Calculated properties

crystal & symmetry & functional & result \\
\hline
Na4ZnU3N8 & R-3m & r2SCAN & zinc electric field gradient (Vzz) 3.62 ×10²¹ V/m²; quadrupole asymmetry parameter for zinc 0.00; absolute value of the nuclear quadrupole coupling constant of zinc 10.7 MHz; maximum zinc nuclear quadrupole resonance (NQR) frequency 3.21 MHz; uranium electric field gradient (Vzz) 71.5 ×10²¹ V/m²; quadrupole asymmetry parameter for uranium 0.84 \\
La₃Pt₄Sn₄ & Immm & r2SCAN & tin electric field gradient (Vzz) 9.50 ×10²¹ V/m²; quadrupole asymmetry parameter for tin 0.30 \\
SnTaF₇ & P2₁/m & r2SCAN & tin electric field gradient (Vzz) -10.5 ×10²¹ V/m²; quadrupole asymmetry parameter for tin 0.42; tantalum electric field gradient (Vzz) 17.9 ×10²¹ V/m²; quadrupole asymmetry parameter for tantalum 0.77; absolute value of the nuclear quadrupole coupling constant of tantalum 1369 MHz; maximum tantalum nuclear quadrupole resonance (NQR) frequency 275 MHz \\
WCr₃B₂ & Fmm2 & r2SCAN & tungsten electric field gradient (Vzz) -6.15 ×10²¹ V/m²; quadrupole asymmetry parameter for tungsten 0.98; boron electric field gradient (Vzz) 1.17 ×10²¹ V/m²; quadrupole asymmetry parameter for boron 0.29; absolute value of the nuclear quadrupole coupling constant of boron 1.14 MHz; maximum boron nuclear quadrupole resonance (NQR) frequency 0.580 MHz \\
Ti₃Ru₂Zn & P4/mmm & r2SCAN & ruthenium electric field gradient (Vzz) -0.20 ×10²¹ V/m²; quadrupole asymmetry parameter for ruthenium 0.00; absolute value of the nuclear quadrupole coupling constant of ruthenium 2.24 MHz; maximum ruthenium nuclear quadrupole resonance (NQR) frequency 0.673 MHz; zinc electric field gradient (Vzz) 1.55 ×10²¹ V/m²; quadrupole asymmetry parameter for zinc 0.00 \\
YAsO₃ & R3m & r2SCAN & oxygen electric field gradient (Vzz) 9.03 ×10²¹ V/m²; quadrupole asymmetry parameter for oxygen 0.21; absolute value of the nuclear quadrupole coupling constant of oxygen 5.59 MHz; maximum oxygen nuclear quadrupole resonance (NQR) frequency 1.66 MHz \\
BiIBr₄ & C2/c & r2SCAN+rVV10 & bismuth electric field gradient (Vzz) 7.61 ×10²¹ V/m²; quadrupole asymmetry parameter for bismuth 0.05; absolute value of the nuclear quadrupole coupling constant of bismuth 77.6 MHz; maximum bismuth nuclear quadrupole resonance (NQR) frequency 12.9 MHz; iodine electric field gradient (Vzz) 171 ×10²¹ V/m²; quadrupole asymmetry parameter for iodine 0.01 \\
CaAgUSe4 & Imma & r2SCAN+rVV10 & silver electric field gradient (Vzz) -1.27 ×10²¹ V/m²; quadrupole asymmetry parameter for silver 0.93; calcium electric field gradient (Vzz) 1.02 ×10²¹ V/m²; quadrupole asymmetry parameter for calcium 0.18; absolute value of the nuclear quadrupole coupling constant of calcium 1.01 MHz; maximum calcium nuclear quadrupole resonance (NQR) frequency 0.215 MHz \\
KCrSe2 & R-3m & r2SCAN & potassium electric field gradient (Vzz) -2.56 ×10²¹ V/m²; quadrupole asymmetry parameter for potassium 0.00; absolute value of the nuclear quadrupole coupling constant of potassium 3.74 MHz; maximum potassium nuclear quadrupole resonance (NQR) frequency 1.87 MHz; chromium electric field gradient (Vzz) 0.89 ×10²¹ V/m²; quadrupole asymmetry parameter for chromium 0.00 \\
SrLaCoO₄ & Cmcm & r2SCAN+U & strontium electric field gradient (Vzz) -2.35 ×10²¹ V/m²; quadrupole asymmetry parameter for strontium 0.28; absolute value of the nuclear quadrupole coupling constant of strontium 17.3 MHz; maximum strontium nuclear quadrupole resonance (NQR) frequency 2.87 MHz; lanthanum electric field gradient (Vzz) -7.88 ×10²¹ V/m²; quadrupole asymmetry parameter for lanthanum 0.26 \\
BaCu(CO₃)F₂ & Pbcm & r2SCAN & barium electric field gradient (Vzz) -1.05 ×10²¹ V/m²; quadrupole asymmetry parameter for barium 0.33; absolute value of the nuclear quadrupole coupling constant of barium 5.98 MHz; maximum barium nuclear quadrupole resonance (NQR) frequency 3.04 MHz; copper electric field gradient (Vzz) -15.3 ×10²¹ V/m²; quadrupole asymmetry parameter for copper 0.11 \\
AgCu₂MnS₄ & I-42m & r2SCAN & manganese electric field gradient (Vzz) -2.02 ×10²¹ V/m²; quadrupole asymmetry parameter for manganese 0.00; absolute value of the nuclear quadrupole coupling constant of manganese 16.1 MHz; maximum manganese nuclear quadrupole resonance (NQR) frequency 4.83 MHz; sulfur electric field gradient (Vzz) 1.47 ×10²¹ V/m²; quadrupole asymmetry parameter for sulfur 0.30 \\
Hf3TiRu2 & P4/mmm & r2SCAN & titanium electric field gradient (Vzz) 3.53 ×10²¹ V/m²; quadrupole asymmetry parameter for titanium 0.00; absolute value of the nuclear quadrupole coupling constant of titanium 21.1 MHz; maximum titanium nuclear quadrupole resonance (NQR) frequency 4.52 MHz; ruthenium electric field gradient (Vzz) -2.53 ×10²¹ V/m²; quadrupole asymmetry parameter for ruthenium 0.00 \\
TlAg₂RuCl₈ & P2/m & r2SCAN+rVV10 & thallium electric field gradient (Vzz) 20.9 ×10²¹ V/m²; quadrupole asymmetry parameter for thallium 0.67; silver electric field gradient (Vzz) 4.98 ×10²¹ V/m²; quadrupole asymmetry parameter for silver 0.72; ruthenium electric field gradient (Vzz) -15.3 ×10²¹ V/m²; quadrupole asymmetry parameter for ruthenium 0.72 \\
Ti₈Nb₆Al & R-3 & r2SCAN & niobium electric field gradient (Vzz) 10.4 ×10²¹ V/m²; quadrupole asymmetry parameter for niobium 0.45; absolute value of the nuclear quadrupole coupling constant of niobium 80.7 MHz; maximum niobium nuclear quadrupole resonance (NQR) frequency 13.2 MHz; aluminum electric field gradient (Vzz) -0.78 ×10²¹ V/m²; quadrupole asymmetry parameter for aluminum 0.00 \\
SrCaZn₂Ga₂ & P-3m1 & r2SCAN & strontium electric field gradient (Vzz) -2.09 ×10²¹ V/m²; quadrupole asymmetry parameter for strontium 0.00; absolute value of the nuclear quadrupole coupling constant of strontium 15.4 MHz; maximum strontium nuclear quadrupole resonance (NQR) frequency 2.57 MHz; calcium electric field gradient (Vzz) 1.29 ×10²¹ V/m²; quadrupole asymmetry parameter for calcium 0.00 \\
Rb₂ZrTe₃ & C2/c & r2SCAN+rVV10 & rubidium electric field gradient (Vzz) 3.52 ×10²¹ V/m²; quadrupole asymmetry parameter for rubidium 0.24; absolute value of the nuclear quadrupole coupling constant of rubidium 11.4 MHz; maximum rubidium nuclear quadrupole resonance (NQR) frequency 5.73 MHz; zirconium electric field gradient (Vzz) -2.52 ×10²¹ V/m²; quadrupole asymmetry parameter for zirconium 0.32 \\
SrAu12 & I4/mmm & r2SCAN & strontium electric field gradient (Vzz) 0.73 ×10²¹ V/m²; quadrupole asymmetry parameter for strontium 0.00; absolute value of the nuclear quadrupole coupling constant of strontium 5.36 MHz; maximum strontium nuclear quadrupole resonance (NQR) frequency 0.894 MHz \\
Zr₄AgIn₃ & I4/mmm & r2SCAN & zirconium electric field gradient (Vzz) 4.45 ×10²¹ V/m²; quadrupole asymmetry parameter for zirconium 0.26; absolute value of the nuclear quadrupole coupling constant of zirconium 18.9 MHz; maximum zirconium nuclear quadrupole resonance (NQR) frequency 5.61 MHz; silver electric field gradient (Vzz) -6.25 ×10²¹ V/m²; quadrupole asymmetry parameter for silver 0.00 \\
NaTlIn₂I₄ & P2/m & r2SCAN+rVV10 & sodium electric field gradient (Vzz) 0.053 ×10²¹ V/m²; quadrupole asymmetry parameter for sodium 0.26; absolute value of the nuclear quadrupole coupling constant of sodium 0.134 MHz; maximum sodium nuclear quadrupole resonance (NQR) frequency 0.068 MHz; thallium electric field gradient (Vzz) -1.97 ×10²¹ V/m²; quadrupole asymmetry parameter for thallium 0.49 \\
La4SiBi2 & I-42d & r2SCAN+rVV10 & bismuth electric field gradient (Vzz) -16.2 ×10²¹ V/m²; quadrupole asymmetry parameter for bismuth 0.79; absolute value of the nuclear quadrupole coupling constant of bismuth 165 MHz; maximum bismuth nuclear quadrupole resonance (NQR) frequency 26.1 MHz \\
Na₃YNp₂S₆ & C2/m & r2SCAN & yttrium electric field gradient (Vzz) 1.47 ×10²¹ V/m²; quadrupole asymmetry parameter for yttrium 0.11 \\
CaMnN2 & Pnma & r2SCAN & calcium electric field gradient (Vzz) -1.15 ×10²¹ V/m²; quadrupole asymmetry parameter for calcium 0.85; absolute value of the nuclear quadrupole coupling constant of calcium 1.13 MHz; maximum calcium nuclear quadrupole resonance (NQR) frequency 0.224 MHz; manganese electric field gradient (Vzz) 3.72 ×10²¹ V/m²; quadrupole asymmetry parameter for manganese 0.83 \\
Nb₃AsTe₃ & P6₃/m & r2SCAN & niobium electric field gradient (Vzz) -1.22 ×10²¹ V/m²; quadrupole asymmetry parameter for niobium 0.53; absolute value of the nuclear quadrupole coupling constant of niobium 9.42 MHz; maximum niobium nuclear quadrupole resonance (NQR) frequency 1.53 MHz; arsenic electric field gradient (Vzz) 0.26 ×10²¹ V/m²; quadrupole asymmetry parameter for arsenic 0.00 \\